Computed values

[r2SCAN with HSE06 band edges] interface between crystalline Ti3AlC4 and Al2O3, interfacial oxygen 4.5 nm⁻² (remark: a learned potential made the glass; doubtful): Schottky barrier height for holes = 4.349 eV
[r2SCAN with hybrid band edges] Si0.9Ta0.1O1.76N0.2/4H-SiC interface (remark: a learned potential made the glass): VBO (barrier for holes) = 2.338 eV
[r2SCAN with HSE06 band edges] interface between crystalline Zr3MoC4 and HfO2, interfacial oxygen 2 nm⁻² (remark: a learned potential made the glass; doubtful): Schottky barrier height for holes = 4.353 eV
[r2SCAN with hybrid band edges] Al0.8Ta0.2O1.46N0.16/GaN interface (remark: a learned potential made the glass): VBO (barrier for holes) = 0.921 eV
[r2SCAN with hybrid band edges] amorphous TiZrO4 on 4H-SiC (remark: a learned potential made the glass): VBO (barrier for holes) = 2.06 eV
[r2SCAN+rVV10 with HSE06 band edges] single-layer BiOBr in contact with TiN(100) (remark: this method failed a lab check: a barrier's change between two contacts, against spectra): Schottky barrier height for holes = 3.841 eV